Relaxed structures from a DFT study of O3 adsorbed on β-Si3N4(0001) with 6.0 Cl and 6.0 NH per nm²

They can include metastable forms and reference structures, such as a clean host or a free molecule. Learned potentials proposed many of the starting structures, and made any amorphous part.

A slab (Cl9H27N60O3Si45), relaxed in r2SCAN+rVV10 with the first 60 atoms held:
144
Lattice="13.1581 0 0 -6.5791 11.3953 0 0 0 26" pbc="T T F"
H 10.907 0.976 5
H 6.859 1.361 5
H 1.971 1.461 5
H 4.328 4.775 5
H 0.28 5.159 5
H 8.55 5.26 5
H -2.251 8.573 5
H 6.859 8.957 5
H 1.971 9.058 5
H 4.546 1.866 5.36
H -0.657 2.727 5.36
H 9.268 3.005 5.359
H -2.033 5.664 5.36
H 5.922 6.525 5.36
H 2.689 6.803 5.359
H 4.546 9.463 5.36
H -0.657 10.323 5.36
H -3.89 10.602 5.359
N 8.772 0 6.197
Si 10.487 0.212 6.197
Si 7.731 1.379 6.197
Si 1.52 2.207 6.197
N -0.203 2.392 6.197
N 4.609 2.426 6.197
N 8.752 2.779 6.197
N 2.193 3.798 6.197
Si 3.908 4.011 6.197
Si 1.152 5.177 6.197
Si 8.099 6.006 6.197
N -1.97 6.225 6.197
N 6.376 6.191 6.197
N 2.173 6.577 6.197
N -4.386 7.597 6.197
Si -2.672 7.809 6.197
Si 7.731 8.975 6.197
Si 1.52 9.804 6.197
N -0.203 9.989 6.197
N 4.609 10.023 6.197
N -4.406 10.375 6.197
N 4.386 0 7.649
N 10.985 1.02 7.649
N 1.97 1.372 7.649
N 6.782 1.406 7.649
Si 5.059 1.591 7.649
Si -1.152 2.42 7.649
Si 9.251 3.586 7.649
N -2.193 3.799 7.649
N 4.406 4.818 7.649
N 0.203 5.205 7.649
N 8.549 5.171 7.649
Si -1.52 5.389 7.649
Si 5.427 6.218 7.649
Si 2.672 7.384 7.649
N 4.386 7.597 7.649
N -2.173 8.617 7.649
N 1.97 8.969 7.649
N 6.782 9.003 7.649
Si 5.059 9.188 7.649
Si -1.152 10.017 7.649
Si -3.908 11.183 7.649
Si 10.487 0.202 9.097
Si 7.734 1.384 9.1
Si 1.513 2.208 9.1
N -0.212 2.386 9.091
N 4.619 2.416 9.103
N 8.751 2.789 9.091
N 2.195 3.796 9.106
Si 3.912 4.001 9.101
Si 1.161 5.183 9.097
Si 8.089 6.011 9.097
N -1.959 6.221 9.092
N 6.362 6.188 9.099
N 2.179 6.589 9.098
N -4.386 7.6 9.105
Si -2.668 7.804 9.101
Si 7.737 8.984 9.1
Si 1.51 9.805 9.1
N -0.217 9.986 9.101
N 4.618 10.012 9.099
N -4.402 10.39 9.101
N 2.191 11.394 9.106
N 10.971 1.019 10.547
Si -1.172 2.414 10.537
Si 9.253 3.607 10.539
N 0.212 5.192 10.548
N 8.556 5.185 10.547
Si -1.504 5.378 10.541
N 4.386 0 10.643
N 1.968 1.381 10.561
N 6.791 1.399 10.561
Si 5.071 1.587 10.567
N -2.194 3.8 10.606
N 4.393 4.813 10.559
Si 5.417 6.207 10.561
Si 2.669 7.397 10.56
N 4.386 7.596 10.648
N -2.182 8.613 10.561
N 1.972 8.98 10.557
N 6.793 8.997 10.558
Si 5.074 9.183 10.56
Si -1.163 10.009 10.563
Si -3.909 11.196 10.563
N -0.167 2.434 11.901
N 4.571 2.461 11.942
N 8.763 2.727 11.902
N -2.016 6.244 11.905
N 6.438 6.194 11.924
N 2.147 6.52 11.923
N -0.152 10.008 11.936
N 4.577 10.073 11.924
N -4.413 10.32 11.936
Si 10.468 0.219 11.992
Si 7.761 1.375 11.991
Si 1.503 2.231 11.992
Si 3.887 4.004 12.002
Si 1.157 5.154 11.994
Si 8.116 6.021 11.992
Si -2.684 7.788 11.996
Si 7.748 8.957 11.999
Si 1.527 9.825 11.999
N 8.774 0.001 12.06
N 2.191 3.792 12.068
N -4.381 7.595 12.062
H 4.554 1.923 12.803
H -0.629 2.679 12.766
H 9.198 3.012 12.77
H -1.99 5.723 12.772
H 5.981 6.45 12.789
H 2.615 6.774 12.784
H 4.576 9.547 12.788
H -0.62 10.265 12.797
H -3.909 10.552 12.784
Cl 10.979 1.094 13.794
Cl 1.816 1.362 13.837
Cl 6.857 1.497 13.84
Cl 4.388 4.891 13.801
Cl 8.621 5.14 13.794
Cl 0.144 5.161 13.796
Cl -2.135 8.541 13.83
Cl 2.034 8.948 13.801
Cl 6.733 8.954 13.802
O 4.366 0.2 14.037
O 4.374 0.15 15.307
O 4.385 1.249 15.914

A slab (Cl9H27N60O3Si45), relaxed in r2SCAN+rVV10 with the first 60 atoms held:
144
Lattice="13.1581 0 0 -6.5791 11.3953 0 0 0 26" pbc="T T F"
H 10.907 0.976 5
H 6.859 1.361 5
H 1.971 1.461 5
H 4.328 4.775 5
H 0.28 5.159 5
H 8.55 5.26 5
H -2.251 8.573 5
H 6.859 8.957 5
H 1.971 9.058 5
H 4.546 1.866 5.36
H -0.657 2.727 5.36
H 9.268 3.005 5.359
H -2.033 5.664 5.36
H 5.922 6.525 5.36
H 2.689 6.803 5.359
H 4.546 9.463 5.36
H -0.657 10.323 5.36
H -3.89 10.602 5.359
N 8.772 0 6.197
Si 10.487 0.212 6.197
Si 7.731 1.379 6.197
Si 1.52 2.207 6.197
N -0.203 2.392 6.197
N 4.609 2.426 6.197
N 8.752 2.779 6.197
N 2.193 3.798 6.197
Si 3.908 4.011 6.197
Si 1.152 5.177 6.197
Si 8.099 6.006 6.197
N -1.97 6.225 6.197
N 6.376 6.191 6.197
N 2.173 6.577 6.197
N -4.386 7.597 6.197
Si -2.672 7.809 6.197
Si 7.731 8.975 6.197
Si 1.52 9.804 6.197
N -0.203 9.989 6.197
N 4.609 10.023 6.197
N -4.406 10.375 6.197
N 4.386 0 7.649
N 10.985 1.02 7.649
N 1.97 1.372 7.649
N 6.782 1.406 7.649
Si 5.059 1.591 7.649
Si -1.152 2.42 7.649
Si 9.251 3.586 7.649
N -2.193 3.799 7.649
N 4.406 4.818 7.649
N 0.203 5.205 7.649
N 8.549 5.171 7.649
Si -1.52 5.389 7.649
Si 5.427 6.218 7.649
Si 2.672 7.384 7.649
N 4.386 7.597 7.649
N -2.173 8.617 7.649
N 1.97 8.969 7.649
N 6.782 9.003 7.649
Si 5.059 9.188 7.649
Si -1.152 10.017 7.649
Si -3.908 11.183 7.649
N 8.771 0 9.105
Si 10.488 0.204 9.098
Si 7.735 1.384 9.099
Si 1.513 2.208 9.099
N -0.214 2.388 9.096
N 4.617 2.418 9.098
N 8.752 2.79 9.096
N 2.193 3.798 9.105
Si 3.91 4.003 9.099
Si 1.158 5.183 9.097
Si 8.091 6.009 9.098
N -1.963 6.217 9.095
N 6.364 6.188 9.097
N 2.177 6.589 9.098
N -4.386 7.598 9.106
Si -2.669 7.803 9.098
Si 7.736 8.983 9.1
Si 1.511 9.806 9.099
N -0.216 9.985 9.099
N 4.619 10.015 9.098
N -4.403 10.389 9.102
N 10.968 1.024 10.549
N 0.206 5.191 10.548
Si -1.51 5.379 10.548
N 4.386 0 10.648
N 1.979 1.384 10.554
N 6.786 1.393 10.552
Si 5.069 1.587 10.559
Si -1.164 2.412 10.551
Si 9.247 3.599 10.554
N 10.962 3.796 10.634
N 4.391 4.823 10.551
N 8.56 5.184 10.55
Si 5.42 6.212 10.558
Si 2.671 7.398 10.557
N 4.388 7.598 10.648
N -2.186 8.618 10.554
N 1.98 8.982 10.552
N 6.79 8.992 10.556
Si 5.072 9.186 10.559
Si -1.161 10.01 10.559
Si -3.91 11.194 10.567
N -0.149 2.404 11.915
N 4.571 2.476 11.925
N 8.726 2.727 11.919
N 6.439 6.191 11.922
N -2.013 6.259 11.911
N 2.141 6.528 11.922
N -0.143 9.998 11.924
N 4.576 10.078 11.922
N -4.428 10.325 11.94
Si 10.464 0.221 11.992
Si 7.737 1.361 11.994
Si 1.528 2.233 11.988
Si 3.885 4.018 11.993
Si 1.154 5.161 11.99
Si 8.117 6.022 11.994
Si -2.688 7.803 11.991
Si 7.739 8.957 12
Si 1.535 9.823 11.994
N 8.772 0.003 12.06
N 2.191 3.805 12.054
N -4.382 7.599 12.068
H 4.565 1.945 12.787
H -0.607 2.663 12.78
H 9.18 2.995 12.783
H -2.005 5.734 12.776
H 5.983 6.465 12.783
H 2.597 6.792 12.786
H 4.576 9.55 12.785
H -0.599 10.28 12.784
H -3.978 10.588 12.811
Cl 10.97 1.1 13.795
Cl 2.002 1.383 13.806
Cl 6.734 1.367 13.797
Cl 4.386 4.897 13.797
Cl 8.625 5.147 13.798
Cl 0.142 5.156 13.794
Cl -2.117 8.611 13.801
Cl 2.045 8.949 13.798
Cl 6.707 8.935 13.792
O -2.179 11.336 15.341
O -4.065 10.304 15.525
O -3.064 10.824 16.084

A slab (Cl9H27N60O3Si45), relaxed in r2SCAN+rVV10 with the first 60 atoms held:
144
Lattice="13.1581 0 0 -6.5791 11.3953 0 0 0 26" pbc="T T F"
H 10.907 0.976 5
H 6.859 1.361 5
H 1.971 1.461 5
H 4.328 4.775 5
H 0.28 5.159 5
H 8.55 5.26 5
H -2.251 8.573 5
H 6.859 8.957 5
H 1.971 9.058 5
H 4.546 1.866 5.36
H -0.657 2.727 5.36
H 9.268 3.005 5.359
H -2.033 5.664 5.36
H 5.922 6.525 5.36
H 2.689 6.803 5.359
H 4.546 9.463 5.36
H -0.657 10.323 5.36
H -3.89 10.602 5.359
N 8.772 0 6.197
Si 10.487 0.212 6.197
Si 7.731 1.379 6.197
Si 1.52 2.207 6.197
N -0.203 2.392 6.197
N 4.609 2.426 6.197
N 8.752 2.779 6.197
N 2.193 3.798 6.197
Si 3.908 4.011 6.197
Si 1.152 5.177 6.197
Si 8.099 6.006 6.197
N -1.97 6.225 6.197
N 6.376 6.191 6.197
N 2.173 6.577 6.197
N -4.386 7.597 6.197
Si -2.672 7.809 6.197
Si 7.731 8.975 6.197
Si 1.52 9.804 6.197
N -0.203 9.989 6.197
N 4.609 10.023 6.197
N -4.406 10.375 6.197
N 4.386 0 7.649
N 10.985 1.02 7.649
N 1.97 1.372 7.649
N 6.782 1.406 7.649
Si 5.059 1.591 7.649
Si -1.152 2.42 7.649
Si 9.251 3.586 7.649
N -2.193 3.799 7.649
N 4.406 4.818 7.649
N 0.203 5.205 7.649
N 8.549 5.171 7.649
Si -1.52 5.389 7.649
Si 5.427 6.218 7.649
Si 2.672 7.384 7.649
N 4.386 7.597 7.649
N -2.173 8.617 7.649
N 1.97 8.969 7.649
N 6.782 9.003 7.649
Si 5.059 9.188 7.649
Si -1.152 10.017 7.649
Si -3.908 11.183 7.649
N 8.772 0 9.105
Si 10.488 0.206 9.098
Si 7.736 1.384 9.098
Si 1.513 2.209 9.099
N -0.214 2.388 9.098
N 4.617 2.418 9.098
N 8.755 2.789 9.097
N 2.193 3.798 9.105
Si 3.909 4.003 9.098
Si 1.156 5.182 9.098
Si 8.092 6.008 9.098
N -1.962 6.217 9.097
N 6.365 6.187 9.098
N 2.176 6.588 9.097
N -4.386 7.597 9.104
Si -2.669 7.803 9.098
Si 7.736 8.981 9.098
Si 1.512 9.806 9.097
N -0.215 9.985 9.099
N 4.617 10.016 9.097
N -4.404 10.387 9.098
N 8.562 5.181 10.55
N 1.985 8.981 10.549
N 4.386 -0.001 10.649
N 10.968 1.027 10.55
N 1.983 1.383 10.551
N 6.786 1.389 10.55
Si 5.069 1.586 10.558
Si -1.16 2.414 10.557
Si 9.25 3.597 10.556
N -2.192 3.799 10.646
N 4.389 4.824 10.55
N 0.207 5.189 10.551
Si -1.51 5.386 10.557
Si 5.419 6.211 10.557
Si 2.67 7.395 10.557
N 4.387 7.597 10.648
N -2.191 8.622 10.551
N 6.785 8.986 10.55
Si 5.069 9.185 10.557
Si -1.159 10.008 10.561
Si -3.909 11.193 10.558
N -0.142 2.393 11.922
N 4.577 2.48 11.922
N 8.723 2.725 11.92
N 6.437 6.188 11.922
N -2.003 6.278 11.921
N 2.144 6.522 11.921
N -0.139 9.984 11.927
N 4.58 10.079 11.921
N -4.438 10.321 11.922
Si 10.465 0.222 11.992
Si 7.735 1.358 11.993
Si 1.537 2.222 11.993
Si 3.885 4.018 11.992
Si 1.155 5.155 11.993
Si 8.116 6.019 11.992
Si -2.695 7.817 11.993
Si 7.734 8.952 11.992
Si 1.539 9.821 11.989
N 8.772 0.001 12.061
N 2.192 3.798 12.061
N 8.77 7.595 12.057
H 4.576 1.951 12.785
H -0.598 2.661 12.785
H 9.177 2.991 12.785
H -1.997 5.753 12.786
H 5.98 6.451 12.786
H 2.611 6.777 12.782
H 4.59 9.554 12.786
H -0.594 10.229 12.798
H -3.975 10.579 12.785
Cl 10.967 1.099 13.797
Cl 2.048 1.348 13.797
Cl 6.725 1.36 13.795
Cl 4.386 4.897 13.797
Cl 8.626 5.146 13.796
Cl 0.146 5.156 13.798
Cl -2.194 8.694 13.792
Cl 2.071 8.939 13.788
Cl 6.723 8.945 13.797
O -0.126 10.333 15.911
O 0.286 8.25 16.296
O 0.397 9.453 16.646

A slab (Cl9H27N60O3Si45), relaxed in r2SCAN+rVV10 with the first 60 atoms held:
144
Lattice="13.1581 0 0 -6.5791 11.3953 0 0 0 26" pbc="T T F"
H 10.907 0.976 5
H 6.859 1.361 5
H 1.971 1.461 5
H 4.328 4.775 5
H 0.28 5.159 5
H 8.55 5.26 5
H -2.251 8.573 5
H 6.859 8.957 5
H 1.971 9.058 5
H 4.546 1.866 5.36
H -0.657 2.727 5.36
H 9.268 3.005 5.359
H -2.033 5.664 5.36
H 5.922 6.525 5.36
H 2.689 6.803 5.359
H 4.546 9.463 5.36
H -0.657 10.323 5.36
H -3.89 10.602 5.359
N 8.772 0 6.197
Si 10.487 0.212 6.197
Si 7.731 1.379 6.197
Si 1.52 2.207 6.197
N -0.203 2.392 6.197
N 4.609 2.426 6.197
N 8.752 2.779 6.197
N 2.193 3.798 6.197
Si 3.908 4.011 6.197
Si 1.152 5.177 6.197
Si 8.099 6.006 6.197
N -1.97 6.225 6.197
N 6.376 6.191 6.197
N 2.173 6.577 6.197
N -4.386 7.597 6.197
Si -2.672 7.809 6.197
Si 7.731 8.975 6.197
Si 1.52 9.804 6.197
N -0.203 9.989 6.197
N 4.609 10.023 6.197
N -4.406 10.375 6.197
N 4.386 0 7.649
N 10.985 1.02 7.649
N 1.97 1.372 7.649
N 6.782 1.406 7.649
Si 5.059 1.591 7.649
Si -1.152 2.42 7.649
Si 9.251 3.586 7.649
N -2.193 3.799 7.649
N 4.406 4.818 7.649
N 0.203 5.205 7.649
N 8.549 5.171 7.649
Si -1.52 5.389 7.649
Si 5.427 6.218 7.649
Si 2.672 7.384 7.649
N 4.386 7.597 7.649
N -2.173 8.617 7.649
N 1.97 8.969 7.649
N 6.782 9.003 7.649
Si 5.059 9.188 7.649
Si -1.152 10.017 7.649
Si -3.908 11.183 7.649
N 8.772 0.001 9.106
Si 10.489 0.206 9.099
Si 7.736 1.384 9.098
Si 1.511 2.208 9.1
N -0.215 2.388 9.098
N 4.615 2.416 9.095
N 8.755 2.79 9.098
N 2.191 3.798 9.109
Si 3.908 4.001 9.09
Si 1.156 5.183 9.1
Si 8.092 6.008 9.099
N -1.96 6.217 9.098
N 6.366 6.191 9.099
N 2.174 6.589 9.098
N -4.386 7.598 9.104
Si -2.67 7.802 9.098
Si 7.735 8.98 9.099
Si 1.512 9.806 9.099
N -0.215 9.985 9.098
N 4.617 10.016 9.098
N -4.408 10.389 9.099
N 6.784 1.39 10.549
N 4.388 4.825 10.529
N 4.384 -0.001 10.646
N 10.971 1.025 10.553
N 1.985 1.389 10.556
Si 5.067 1.586 10.555
Si -1.158 2.413 10.56
Si 9.248 3.598 10.558
N -2.193 3.799 10.649
N 0.21 5.188 10.556
N 8.558 5.183 10.553
Si -1.509 5.386 10.559
Si 5.416 6.212 10.557
Si 2.668 7.396 10.558
N 4.383 7.597 10.646
N -2.194 8.622 10.551
N 1.98 8.981 10.551
N 6.783 8.983 10.551
Si 5.067 9.184 10.558
Si -1.163 10.008 10.557
Si -3.911 11.195 10.558
N -0.134 2.402 11.922
N 4.571 2.482 11.914
N 8.72 2.725 11.922
N 6.42 6.169 11.935
N -2.006 6.279 11.921
N 2.144 6.526 11.926
N -0.145 9.989 11.922
N 4.574 10.075 11.923
N -4.438 10.319 11.92
Si 10.463 0.219 11.994
Si 7.733 1.357 11.992
Si 1.545 2.229 12
Si 3.893 4.028 11.968
Si 1.157 5.159 12
Si 8.103 6.015 11.998
Si -2.704 7.815 11.99
Si 7.73 8.953 11.995
Si 1.534 9.819 11.994
N 8.77 0.001 12.061
N 2.206 3.808 12.102
N 8.761 7.592 12.058
H 4.57 1.955 12.778
H -0.593 2.671 12.784
H 9.179 2.987 12.786
H -2.019 5.748 12.783
H 5.946 6.371 12.808
H 2.622 6.777 12.783
H 4.567 9.543 12.785
H -0.604 10.247 12.787
H -3.983 10.584 12.785
O 4.471 4.91 13.287
Cl 10.969 1.102 13.794
Cl 2.049 1.342 13.801
Cl 6.716 1.354 13.794
Cl 8.62 5.145 13.801
Cl 0.125 5.152 13.794
Cl -2.204 8.696 13.794
Cl 2.041 8.948 13.797
Cl 6.724 8.957 13.798
O 3.703 4.603 14.527
O 3.12 5.718 14.918
Cl 4.291 6.809 15.755
